First-principles data

AlMn$_{4}$Ti$_{3}$ (P4/mmm) was studied in r2SCAN meta-GGA, where its highest spin moment in any atom-centred sphere equals 3.09 μB. Ru$_{4}$MgSi$_{3}$ (P4/mmm) was studied in r2SCAN meta-GGA, where its abs(C$_{Q}$) for Ru equals 15.9 MHz and its highest zero-field quadrupole resonance frequency of the Ru nuclei equals 4.76 MHz. Within r2SCAN meta-GGA, AuAg$_{2}$Sr$_{8}$ (C2/m) is found to have a D(E$_{F}$) of 0.89 per eV per atom. Within r2SCAN meta-GGA, TaBa$_{5}$N$_{5}$ (Pbcm) is found to have a calculated energy gap of 1.36 eV. Within r2SCAN+rVV10 shifted to the HSE06 gap, InRbICl (R3m) is found to have a n$_{∞}$ of 1.99, an optical permittivity ε$_{opt}$ of 3.97, a refractive index at 589 nm of 2.09, an optical birefringence (λ → ∞) of 0.049, a birefringence value (Δn) at λ = 589 nm of 0.058 and an Abbe number V$_{d}$ of 14. Mg5Ga4Al (P4/mmm) was studied in r2SCAN meta-GGA, where its unscreened Drude plasma energy equals 9.09 eV, its minimum unscreened ħω_p over polarizations equals 7.98 eV, its lowest-energy plasmon equals 13.26 eV, its −Re(ε)/Im(ε) at a wavelength of 633 nm equals 0.59, its solar absorptance of an opaque sample equals 18 % and its light transmittance τ$_{v}$ of a 10 nm layer equals 13 %. Cs2Gd2Bi2S (I4/mmm) was studied in r2SCAN+rVV10, where its real dielectric function ε$_{1}$(633 nm) equals 8.4 and its optical dielectric constant (imaginary part, 633 nm) equals 5.2. Within r2SCAN meta-GGA, Ta5Mo2 (C2/m) is found to have a mean Bader charge on tantalum atoms of 0.19 e and a mean Bader charge on molybdenum atoms of -0.48 e. Within r2SCAN meta-GGA, InCu$_{2}$BaS$_{4}$ (I$\bar{4}$2m) is found to have a ρ × λ (worst axis) of 104 ×10⁻¹⁶ Ω m² and a current spin polarization of -34 %. Hf2TiNiPd3As4 (Pm) was studied in r2SCAN meta-GGA, where its ρ × λ (worst axis) equals 272 ×10⁻¹⁶ Ω m². RbHg2InF8 (P-1) was studied in r2SCAN meta-GGA, where its effective mass of electrons at an angle of 14° to [11$\bar{1}$] equals 0.51 m_0, its effective mass of electrons at an angle of 16° to [1$\bar{1}$0] equals 0.65 m_0 and its effective mass of electrons at an angle of 21° to [111] equals 0.74 m_0. Within r2SCAN+U shifted to the HSE06 gap, Rb$_{2}$Mn(SeO$_{4}$)$_{2}$·6H$_{2}$O (P2$_{1}$/c) is found to have a direct-transition absorption onset at α = 1 × 10⁴ cm⁻¹ of 6.69 eV, a calculated energy difference ΔE (absorption onset minus band gap) of 2.50 eV, a direct-transition absorption onset at α = 10 × 10⁴ cm⁻¹ of 7.25 eV, a coefficient of direct absorption for 589 nm light of 0.00 per μm and an ideal PCE at 0.5 μm absorber thickness (direct transitions only) of 0.0 %.